GaScN2 (No. 123), uniaxial strain ∥ [110]: +1.6%, transverse dimensions constant; optB88-vdW; E_strain: 2.624 meV/atom; uniaxial stress σ (positive in tension): 5.061 GPa
Zn5MgO6 (No. 156), +1% (0001) biaxial strain; rigid-ion Morse (force field); E_strain: 1.217 meV/atom; average in-plane stress (tensile positive): 1.617 GPa
orthorhombic lead dichloride, +3% (001) biaxial strain; r2SCAN; E_strain: 6.700 meV/atom; average in-plane stress (tensile positive): 1.378 GPa
In3AlN4 (Cm), -1.5% biaxial strain in the (001) plane; TPSS; E_strain: 4.990 meV/atom; average in-plane stress (tensile positive): -3.421 GPa
Zn3MgO4 (No. 25), uniaxially strained by +0.8% along [100]; PBEsol; E_strain: 0.283 meV/atom; uniaxial stress σ (positive in tension): 0.907 GPa
BiSnSbTe4, 2D sheet, isotropic in-plane strain of +2%; PBEsol; E_strain: 5.510 meV/atom; mean in-plane 2D stress (positive = tensile): 1.840 N/m
LiMg2 (P-3m1), +2.25% uniaxial strain along [11-20]; PET-OMat-S (machine-learned potential); E_strain: 0.995 meV/atom; uniaxial stress σ (positive in tension): 0.584 GPa
Al3AsSb2 (Imm2), -3% biaxial strain in the (001) plane, other dimensions held; PBE; E_strain: 20.95 meV/atom; average in-plane stress (tensile positive): -4.241 GPa
monoclinic GaInO3 (No. 12), +3% biaxial strain in (001), no Poisson relaxation; PET-OMat-S+D3(BJ) (machine-learned potential); E_strain: 21.64 meV/atom; average in-plane stress (tensile positive): 8.508 GPa
GaIn3Se3S (No. 156), -4.5% (0001) biaxial strain; PET-OMat-S+D3(BJ) (machine-learned potential); E_strain: 33.07 meV/atom; average in-plane stress (tensile positive): -4.636 GPa
Sn3PbBa2O9 (No. 123), uniaxially strained by +3% along [100]; PBE; E_strain: 7.443 meV/atom; uniaxial stress σ (positive in tension): 5.512 GPa
Al2CS (No. 160), -1% (0001) biaxial strain; MACE-MPA-0+D3(BJ) (machine-learned potential); E_strain: 3.036 meV/atom; average in-plane stress (tensile positive): -3.289 GPa